Simulation summary

DD-r2SCAN gives Ge on Si's site next to N on Si's site in diamond cubic Si (Fd-3m) (net spin 1 μB at charge 0 and 0 μB at charge -1) (remark: such values missed their lab check) a free-to-bound emission linewidth at 0 K (hole capture in charge state -1) of 0.18 eV.
HISS gives the Sc–C complex (Sc$_{Si}$–C$_{i}$) in 4H-silicon carbide (P6$_3$mc, #186) (k-type Si site, M = 1 μB (q = 0), M = 0 μB (q = -1), metastable structure at q = -1) (remark: such values missed their lab check) an emission linewidth at 0 K for electron capture by the 0 charge state of 0.48 eV and a free-to-bound emission linewidth at 0 K (hole capture in charge state -1) of 0.50 eV.
HISS predicts that the Al–H complex (Al$_{Ga}$–H$_{i}$) in GaN (gallium nitride) (net magnetization 1 μB (q = 0), 0 μB (q = -1)) (remark: one charge is never the lowest (negative U); the pair isn't bound at some charges; such values missed their lab check) has a free-to-bound emission linewidth at 0 K (hole capture in charge state -1) of 0.51 eV.
HISS predicts that N on O's site in HfO2 (Pca21) (on the O site with 3 Hf neighbours at a mean 2.10 Å, net spin 1 μB at charge 0 and 0 μB at charge -1, in a metastable form at charge -1) (remark: such values missed their lab check) has an emission linewidth at 0 K for electron capture by the 0 charge state of 0.54 eV and a free-to-bound emission linewidth at 0 K (hole capture in charge state -1) of 0.55 eV.
HISS predicts that Pt on Al's site in α-Al2O3 (R-3c) (net spin 1 μB at charge 0 and 2 μB at charge -1) (remark: such values missed their lab check) has an emission linewidth at 0 K for electron capture by the 0 charge state of 0.81 eV and a free-to-bound emission linewidth at 0 K (hole capture in charge state -1) of 0.70 eV.
DD-r2SCAN gives C substituting for O (C$_{O}$) in hexagonal lanthanum oxide (spin-polarized, total moment 1 μB at charge state +5 and 0 μB at charge state +4, not the lowest-energy structure but a metastable one at charge state +4) (remark: one charge is never the lowest (negative U); an unsure charge correction; the host also self-traps holes; such values missed their lab check) a free-to-bound emission linewidth at 0 K (hole capture in charge state +4) of 0.65 eV.